Calculated properties

At the PBEsol on HSE06 geometries level, F on O's site next to Y on Ge's site in α-quartz GeO2 in P3121 (charge +1, spin 1/2, about C1 symmetry, nucleus: Ge with 4 O at 1.73 to 1.80 Å, 1.8 Å from the atom with the most spin) shows a germanium-73 quadrupole coupling constant (QCC) of -15.5 MHz and a net spin within the atom's Voronoi cell of -0.008 electrons.